{"formula": "gas-phase reaction SiH3N(C(CH3)(NCH(CH3)2))(CH(CH3)2) → SiHN(C(CH3)(NCH(CH3)2))(CH(CH3)2) + H2", "xc": "r²SCAN-D4//PBE0-D3(BJ)", "remark": "the same calculation in ωB97M-V missed its lab check on main-group barriers", "ΔH‡_298 (single step) [kJ mol⁻¹]": 207.7}
{"formula": "β-Si3N4", "case": "interstitial B atom (B(i))", "xc": "HSE06", "nearest-neighbor B-N distance (charge state +3) [angstrom]": 1.44, "nearest-neighbor B-N distance (charge state +2) [angstrom]": 1.51, "nearest-neighbor B-N distance (charge state -3) [angstrom]": 1.64}
{"formula": "an O vacancy in amorphous In-Ga oxide (In:Ga = 2:1)", "case": "mean over sites, Fermi level at the conduction band minimum, against ½O2", "xc": "DD-PBE0", "remark": "a learned potential made the glass; not checked against measurements", "formation energy of the defect in the +2 charge state [eV]": 3.20}
{"formula": "bilayer of α-In2Se3-type In2S3 (fourfold side down) in AbBcA BaAcB stacking", "case": "stacking written from the bottom layer up, anion sites capitalized", "xc": "r²SCAN+rVV10", "remark": "not checked against measurements; rough, as the gap is nearly or fully closed; a layer's own planes slip at some shifts, so it may keep its form only by symmetry", "Δφ (electrostatic potential in vacuum, above minus below) [mV]": -3176.5, "electron transfer from the bottom layer to the top layer [×10¹² cm⁻²]": -2.74}
{"formula": "hydrolytic cleavage of the Si-Si bond of SiH2(OH)-SiH2OH in liquid water (cluster model for Si)", "case": "microsolvated by 3 additional waters, in pure water, associative channel", "xc": "ωB97M-V/SMD//B3LYP-D4", "remark": "this method missed its lab check", "free energy of activation ΔG_act (25 °C, max. rise from reactants or any prior minimum) [kJ mol⁻¹]": 107.7, "log10 of the pseudo-first-order Eyring rate constant per bond in s⁻¹ at 25 °C in pure water": -6.1}
{"formula": "otherwise clean GaAs(001)-c(4×4)α", "case": "reaction PH3(g) + CH3* → PH2* + CH4(g) (exchange with a surface group; the molecule's H atom bonds to the surface group's C atom, and the rest of the molecule stays on the surface) at a surface Ga atom, a neighbouring As bears H, the dimer is the middle one of its block, 1.28 nm² cell", "xc": "transition-state theory on rev-vdW-DF2//r²SCAN+rVV10", "remark": "not checked against measurements", "decadic logarithm of the rate per available site in 1/s, from the gas phase over the barrier, at 1 Torr and 400 °C": -4.6, "decadic logarithm of the rate per available site in 1/s, from the gas phase over the barrier, at 1 Torr and 550 °C": -3.3, "decadic logarithm of the rate per available site in 1/s, from the gas phase over the barrier, at 1 Torr and 700 °C": -2.4, "log10(k/s⁻¹) from the adsorbed state at 400 °C": 1.9, "log10(k/s⁻¹) from the adsorbed state at 550 °C": 3.8, "log10(k/s⁻¹) from the adsorbed state at 700 °C": 5.1}
{"formula": "F-doped Σ5 (001) twist grain boundary of bcc Mo", "case": "boundary loaded with 1.01 solute atoms per nm²", "xc": "PBEsol", "remark": "the same calculation in r2SCAN missed its lab check", "E_seg at the most stable site (reference: most stable site in bulk Mo, negative = bound) [eV]": -2.27}
{"formula": "gas-phase electron-impact dissociative ionization e + AsOF3 → AsOF2⁺ + F + 2e", "xc": "ωB97M-V//ωB97X-D3(BJ)", "remark": "not checked against measurements", "thermochemical reaction threshold ΔE(0 K) [eV]": 15.28}
{"formula": "gas-phase reaction GaCl3(NH2Me) → GaCl3 + MeNH2", "xc": "PBE0-D3(BJ)", "remark": "this method missed its lab check", "ΔH_diss(298 K) of the bond [kJ mol⁻¹]": 145.8, "entropy of reaction, ΔS_rxn (T = 298 K, P = 1 bar) [J/(mol K)]": 153}
{"formula": "Ge(100)-(2×1), with one H on each dimer atom", "case": "gain peak (mostly the symmetric C-H stretch of CH3 bonded to N) in the infrared difference spectrum (after less before, reacting groups only, field normal to the surface, 20 cm-1 line width) of the step Ge-H* + Hf(NMe2)4 → Ge-Hf(NMe2)3* + HNMe2, 1.3 nm² cell", "xc": "r²SCAN+rVV10", "remark": "the product may have lower forms", "harmonic vibrational wavenumber ν̃ [cm^-1]": 2948}
{"formula": "amorphous In-Ga-Zn oxide (In:Ga:Zn = 2:2:1)", "case": "O atom (bonded to 1 In and 2 Ga at 1.87 to 2.22 Å), defect-free, quenched sample 8", "xc": "r²SCAN with semicore states", "remark": "such values missed their lab check; a learned potential made the glass", "C_Q(¹⁷O) [MHz]": 6.64}
{"formula": "C15 LuIr2", "case": "structure optimized with r2SCAN", "xc": "PBEsol + Boltzmann transport with a constant mean free path", "remark": "the same calculation in r2SCAN missed its lab check; the mean Hall coefficient's sign depends on the scattering that is assumed", "295 K ordinary Hall coeff. (low field, − for electrons, + for holes) [×10⁻¹⁰ m³/C]": 3.67}
{"formula": "hydroxyl-terminated α-Al2O3(0001) at a bridging OH coverage of 15.3 nm⁻²", "case": "surface O atom (bonded to H and Al, and to B of the adsorbate; donating 2 H bonds to O; 0.5 Å above the adsorbate-free surface's top heavy atom) beside intact adsorbed BCl3, 0.73 nm⁻² coverage", "xc": "r²SCAN ΔSCF on r²SCAN+rVV10 geometries", "remark": "its lab check passed, but had no case like this; a bond of the surface opens", "O 1s core ionization energy (relative to the vacuum level of the surface with no adsorbate, calibrated using one experimental peak) [eV]": 537.00, "binding energy offset of the oxygen 1s photoemission peak from the substrate's own peak [eV]": 2.76, "O 1s XPS shift due to initial-state effects, measured from the substrate's own peak [eV]": 2.29, "ΔBE_final(O 1s) vs. substrate peak [eV]": 0.47}
{"formula": "Tc–Ta pair (neutral atoms, isolated)", "case": "pair energy minus the sum of the isolated-atom energies, lowest state found", "xc": "scalar-relativistic Hartree-Fock", "remark": "not checked against measurements; lacks spin-orbit coupling, which matters here", "E_int at R = 1.8 Å [eV]": 3.622, "E_int at R = 2 Å [eV]": 1.290}
{"formula": "monoclinic (P21/c) HfO2 with Lu on 12.5% of the cation sites and Nb on 12.5% of the cation sites", "case": "stress-free, one quasi-random Hf24Lu4Nb4O64 cell", "xc": "PBEsol", "remark": "not checked against measurements", "energy relative to the polar o-phase (Pca2_1) [meV per formula unit]": -47.8}
{"formula": "pristine RuAl(110)", "case": "Sn atom (bonded to 4 N, and to 2 Al and 2 Ru of the surface) of intact adsorbed Sn(NMe2)4, 1.00 nm⁻² coverage", "xc": "r²SCAN ΔSCF on r²SCAN+rVV10 geometries", "remark": "not checked against measurements; partly dissociated, with a bond stretched by over 18%; at best metastable, as a reacted form is lower", "core-level Sn 3d5/2 binding-energy shift (relative to Sn bonded to 4 N in gaseous Sn(NMe2)4, after adding the adsorbate-free surface's work function) [eV]": -1.11, "initial-state part of the Sn 3d5/2 shift (relative to Sn bonded to 4 N in gaseous Sn(NMe2)4, after adding the adsorbate-free surface's work function) [eV]": 1.23, "final-state (screening) part of the Sn 3d5/2 shift (relative to Sn bonded to 4 N in gaseous Sn(NMe2)4, after adding the adsorbate-free surface's work function) [eV]": -2.34}
{"formula": "ScCl(SH)⁻ + Cl dissociation channel of electron attachment to an isolated ScCl2(SH) molecule", "xc": "r²SCAN-D4//ωB97X-D3(BJ)", "remark": "not checked against measurements", "thermochemical reaction threshold ΔE(0 K) [eV]": 3.95}
{"formula": "WSi2", "sg": "I4/mmm, tetragonal", "case": "C11b-type, uniaxial deformation normal to the (110) plane, zero transverse strain", "xc": "RPBE", "remark": "past the first instability in r2SCAN", "true stress at 12% elongation [GPa]": 32.9, "true stress at 15% elongation [GPa]": 36.0, "true stress at 18% elongation [GPa]": 38.0, "true stress at 21% elongation [GPa]": 38.8, "true stress at 24% elongation [GPa]": 38.8, "true stress at 27% elongation [GPa]": 38.1}
{"formula": "cubic diamond (C)", "case": "substitutional Os (Os(C)), μ_tot(q = +1) = 1 μB, μ_tot(q = 0) = 0 μB", "xc": "DD-r²SCAN + one-dimensional multiphonon theory with HSE06 coupling", "remark": "from an extrapolated curve; other routes probably dominate; such values missed their lab check badly, and real capture can be far faster", "hole capture cross-section σ_p at 300 K via direct multiphonon emission, defect charge q = 0 before capture [cm²]": 2.5e-24}
{"formula": "capacitor at V = 0 (film: wurtzite Ga0.67Sc0.33N (0001), both electrodes: TaN (111) with N termination)", "case": "monodomain ordered-alloy ferroelectric (zigzag minority-cation chains) 8 cation layers thick, B1 TaN constrained to its in-plane lattice, abrupt interfaces", "xc": "r²SCAN+rVV10", "remark": "not checked against measurements", "mean cation–anion relative polar displacement along the plane normal in the bulk [angstrom]": 0.58}
{"formula": "N dopant at the O site of amorphous In-Ga-O with cation ratio In:Ga = 1:2", "case": "at an O site with original Ga–O bond lengths of 1.88, 1.91 and 1.95 Å", "xc": "HSE06 (relaxed in HSE06)", "remark": "a learned potential made the glass; not checked against measurements, and a related check on crystals missed; one site in one model", "effective two-electron correlation energy (U_eff) [eV]": -0.02}
{"formula": "hydroxylated bixbyite Y2O3(111) (3.1 bridging OH per nm²) with adsorbed ZrCl4", "case": "coverage 0.52 per nm², reacted: split into ZrCl3 (on O and Y) and Cl (on Y), 1 Zr-Cl bond opened", "xc": "r²SCAN+rVV10", "remark": "not checked against measurements; other products may be lower", "reactive chemisorption energy, gas-phase reference (negative = exothermic) [eV]": -5.35}
{"formula": "gas-phase dissociation Si(OH)2(OEt)2⁺ → Si(OH)(OEt)2 + OH⁺", "xc": "ωB97M-V//ωB97X-D3(BJ)", "remark": "not checked against measurements", "E_diss at 0 K [eV]": 9.41}
{"formula": "MgO", "sg": "Fm-3m, cubic", "case": "Pd substituting for Mg (Pd(Mg)), chemical potentials referenced to the elemental phases", "xc": "rev-vdW-DF2 with HSE06 band edges", "remark": "not checked against measurements", "formation energy (E_F = E_g/2) [eV]": 6.32, "energetically most favorable charge state, Fermi level halfway between VBM and CBM [e]": 0.00}